Computed values

Task: estimate the r²SCAN result for cubic Cu2Mn3Se4 (No. 215).
Answer: magnetisation with spins free to turn 0.00 T and net moment per magnetic atom with spins free to turn 0.00 μB

Task: estimate the r2SCAN+U result for hexagonal NaFe3Pt2O9 (No. 193).
Answer: magnetisation with spins free to turn 0.00 T and net moment per magnetic atom with spins free to turn 0.00 μB